Calculations on TaCr5N6 (space group Cm) with PBE yield a ⟨dNN⟩ (Cr site, 6-fold coordination) of 2.054 angstrom.
With PBEsol, we obtain for C4 Cr1 Ta1 V2 (space group C2/m, #12) a ⟨dNN⟩ (Cr site, 6-fold coordination) of 2.092 angstrom.
With PBEsol, we obtain for Cr1 Ni1 O4 Pd2 (space group P2/m, #10) a ⟨dNN⟩ (Cr site, 6-fold coordination) of 1.936 angstrom.